Computed values

CoNiAl$_{2}$ [P4/mmm, No. 123] ((100) plane strained biaxially by +2.4%) was studied in DFT (LDA), where its lowest optical phonon frequency at Γ (imaginary shown as negative) equals 177.0 cm^-1.
Within PET-OMat-S (machine-learned potential), a two-dimensional structure of CaH$_{2}$O$_{2}$ is found to have a lowest optical phonon frequency at Γ (imaginary shown as negative) of 236.3 cm^-1.
Within DFT-PBE, Mg4SSe2Te [P3m1] is found to have a lowest optical phonon frequency at Γ (imaginary shown as negative) of 35.96 cm^-1, a mean electronic dielectric constant ε$_{∞}$ of 4.791 and a long-wavelength refractive index n$_{∞}$ averaged over polarisation directions of 2.189.
TiVSi$_{4}$ [F222, No. 22] was studied in PET-MAD-S 1.6 (machine-learned potential), where its lowest optical phonon frequency at Γ (imaginary shown as negative) equals 196.5 cm^-1.